TASK on r2SCAN geometries run on 3C polytype of SiC (F-43m) with titanium substituting for 3.12% of the carbon at a dopant density of 1.5×10²¹ cm⁻³, periodic doping, neutral charge state, lattice vectors held at pristine r2SCAN values, 3m symmetry at the dopant, SOC off (remark: not checked against measurements) finished: computed band centre of the second-lowest impurity band in the band gap above the VBM = 2.04 eV, computed bottom of the second impurity band from the bottom of the gap, referenced to the valence band maximum = 1.60 eV, computed upper edge of the second-lowest in-gap impurity band relative to the VBM = 2.19 eV, occupation fraction of the 2nd-lowest gap-state impurity band = 100 %, Ti site projection of the second-lowest in-gap defect band = 44 %, localization on the atoms neighbouring Ti of the second-lowest in-gap impurity band = 22 %